According to PET-OMat-S+D3(BJ) (machine-learned potential), a neutral vacancy on the Se sublattice (V_Se) (site 1 of 6) in BaB2SiSe6 (P1, no. 1) (relative to the pure elements, supercell of 30 atoms) has a defect formation enthalpy ΔHf of 2.14 eV.
According to PBEsol, a neutral Ba interstitial (Ba_i) in Ba2SrBr6 (P31m, no. 157) (relative to the pure elements, supercell of 27 atoms) (remark: doubtful) has a defect formation enthalpy ΔHf of 2.35 eV.
At the LDA level, a neutral Sc-on-Rh antisite in ScRhNi4 (F-43m) (24-atom cell, from the pure elements) (remark: doubtful: it includes the strain energy of another functional's geometry) shows a defect formation enthalpy ΔHf of -2.32 eV.
According to PBEsol, a neutral vacancy on the Hf sublattice (V_Hf) (site 2 of 2) in MgHf4Zr5 (P4/mmm, no. 123) (relative to the pure elements, supercell of 40 atoms) has a defect formation enthalpy ΔHf of 2.08 eV.